First-principles data

Formula  Space group  System  Theory  Remark  Result
Li₂O  Fm3̄m, #225  (111) biaxial strain, ε = -0.8%  DFT-PBEsol  -  energy relative to the unstrained structure 0.851 meV atom⁻¹; average in-plane stress (tensile positive) -1.545 GPa
Sb₂Se₂Te  R3̄m, #166  (0001) biaxial strain, ε = -1%  PBE+D3(BJ)  -  energy relative to the unstrained structure 1.507 meV atom⁻¹; average in-plane stress (tensile positive) -0.857 GPa
Sb₂O₅  P2₁/c, #14  (100) biaxial strain, ε = -1.6%  DFT-PBEsol  -  energy relative to the unstrained structure 5.467 meV atom⁻¹; average in-plane stress (tensile positive) -4.799 GPa
Pb₃CdSeTe₃  Pmmm, #47  -3.6% [010] uniaxial strain  DFT-PBE  doubtful  energy relative to the unstrained structure 15.92 meV atom⁻¹
rutile-type WO₂  -  (001) biaxial strain, ε = +2.4%  PET-OMAD-S (machine-learned potential)  -  energy relative to the unstrained structure 23.68 meV atom⁻¹; average in-plane stress (tensile positive) 14.32 GPa
CdMnO₂  R3̄m, #166  (0001) biaxial strain, ε = -2.4%  SevenNet-l3i5 (machine-learned potential)  -  energy relative to the unstrained structure 8.086 meV atom⁻¹; average in-plane stress (tensile positive) -4.356 GPa
Si₃GeSn₂  Cm, #8  -0.75% [001] uniaxial strain  MACE-MPA-0 (machine-learned potential)  -  energy relative to the unstrained structure 0.326 meV atom⁻¹; uniaxial stress (tension positive) -0.547 GPa
Ti₄HgPbC₂  P6̄m2, #187  biaxially strained by +1% in the (112̄0) plane, cell otherwise fixed  MACE-MPA-0 (machine-learned potential)  -  energy relative to the unstrained structure 3.052 meV atom⁻¹; average in-plane stress (tensile positive) 3.094 GPa
Ti₃Mo₃Co₇  R3m, #160  (112̄0) biaxial strain, ε = +1.5%  EAM (force field)  -  energy relative to the unstrained structure 5.067 meV atom⁻¹; average in-plane stress (tensile positive) 3.862 GPa
ZrGe₂SiO₈  C2, #5  (001) biaxial strain, ε = -3%  DFT-PBE  -  energy relative to the unstrained structure 2.330 meV atom⁻¹; average in-plane stress (tensile positive) -0.701 GPa
Sr₂HfMnO₆  P4/mmm, #123  (001) biaxial strain, ε = -1.2%  PET-OMat-S (machine-learned potential)  not the ground state  energy relative to the unstrained structure 4.034 meV atom⁻¹; average in-plane stress (tensile positive) -4.213 GPa
MgCdSn₂O₆  R3, #146  (0001) biaxial strain, ε = +2%  MACE-MPA-0 (machine-learned potential)  -  energy relative to the unstrained structure 9.459 meV atom⁻¹; average in-plane stress (tensile positive) 6.008 GPa
K₂Zn₆O₇  P4₂/mnm, #136  (001) biaxial strain, ε = -0.8%  MACE-MPA-0 (machine-learned potential)  -  energy relative to the unstrained structure 0.694 meV atom⁻¹; average in-plane stress (tensile positive) -1.015 GPa
BiVS₄  P2/m, #10  -1.5% [010] uniaxial strain  PBE+D3(BJ)  -  energy relative to the unstrained structure 1.585 meV atom⁻¹; uniaxial stress (tension positive) -1.562 GPa
TaSbO₅  Pm, #6  biaxially strained by -4.5% in the (001) plane, cell otherwise fixed  SevenNet-l3i5 (machine-learned potential)  doubtful  energy relative to the unstrained structure 64.47 meV atom⁻¹; average in-plane stress (tensile positive) -13.66 GPa
W₂Mo₂SeS₇  Cm, #8  (100) biaxial strain, ε = +2%  PBE+D3(BJ)  -  energy relative to the unstrained structure 11.48 meV atom⁻¹; average in-plane stress (tensile positive) 5.263 GPa
MgZrTa2O8  Cm  +2% biaxial strain in the (001) plane  DFT-PBE  -  energy relative to the unstrained structure 8.948 meV atom⁻¹; average in-plane stress (tensile positive) 5.616 GPa
Ge2Sb2Se2Te3  Cm  -1.2% biaxial strain in the (001) plane  MACE-MPA-0 (machine-learned potential)  -  energy relative to the unstrained structure 1.711 meV atom⁻¹; average in-plane stress (tensile positive) -0.782 GPa
rock salt NaBr  Fm3̄m, #225  (001) biaxial strain, ε = +3%  PET-OMat-S (machine-learned potential)  -  energy relative to the unstrained structure 5.677 meV atom⁻¹; average in-plane stress (tensile positive) 0.995 GPa
ceria (CeO₂)  -  +4.5% shear deformation between [110] and [001]  DFT-PBE  -  energy relative to the unstrained structure 4.241 meV atom⁻¹; shearing stress (τ) 2.232 GPa
ilmenite-type MnSnO3  R-3  +0.75% uniaxial strain along [1-100]  rigid-ion Morse (force field)  -  energy relative to the unstrained structure 0.432 meV atom⁻¹; uniaxial stress (tension positive) 1.516 GPa
Co3NiCu4  C2  +1% biaxial strain in the (100) plane, other dimensions held  EAM (force field)  -  energy relative to the unstrained structure 2.254 meV atom⁻¹; average in-plane stress (tensile positive) 3.047 GPa
Cs₄ZnCl₆  Im3̄m, #229  +1.5% [001] uniaxial strain  PET-OMat-S (machine-learned potential)  -  energy relative to the unstrained structure 0.333 meV atom⁻¹; uniaxial stress (tension positive) 0.167 GPa
Ta₂O₅  Cmmm, #65  (100) biaxial strain, ε = +1%  DFT-PBEsol  -  energy relative to the unstrained structure 4.056 meV atom⁻¹; average in-plane stress (tensile positive) 4.875 GPa
MnCo₄Ni₃  P4̄m2, #115  uniaxial ε_[001] = +2%, ε⊥ = 0  MEAM (force field)  -  energy relative to the unstrained structure 3.562 meV atom⁻¹; uniaxial stress (tension positive) 5.029 GPa
InGaSb₂  P3m1, #156  biaxially strained by -3% in the (101̄0) plane, cell otherwise fixed  PET-MAD-S 1.6 (machine-learned potential)  -  energy relative to the unstrained structure 20.58 meV atom⁻¹; average in-plane stress (tensile positive) -3.689 GPa
B11 TiAg  P4/nmm  +0.75% biaxial strain in the (001) plane  EAM (force field)  -  energy relative to the unstrained structure 0.487 meV atom⁻¹; average in-plane stress (tensile positive) 0.455 GPa
Na2MgSe2  Ibam  -2.4% uniaxial strain along [001]  PET-OMat-S (machine-learned potential)  -  energy relative to the unstrained structure 1.311 meV atom⁻¹; uniaxial stress (tension positive) -0.674 GPa
cubic LaAlO3  Pm-3m  +1.5% biaxial strain in the (001) plane  BLYP+D4  -  energy relative to the unstrained structure 5.363 meV atom⁻¹; average in-plane stress (tensile positive) 5.086 GPa
Ta₂WMoSe₈  P3m1, #156  (0001) biaxial strain, ε = +3%  PBE+D3(BJ)  -  energy relative to the unstrained structure 23.18 meV atom⁻¹; average in-plane stress (tensile positive) 5.862 GPa
InGa3N4  P3m1  +1% biaxial strain in the (0001) plane  GFN1-xTB (tight binding)  -  energy relative to the unstrained structure 1.627 meV atom⁻¹; average in-plane stress (tensile positive) 1.815 GPa
CdS  P6₃/mmc, #194  -1% [112̄0] uniaxial strain  DFT-PBEsol  -  energy relative to the unstrained structure 0.471 meV atom⁻¹; uniaxial stress (tension positive) -0.670 GPa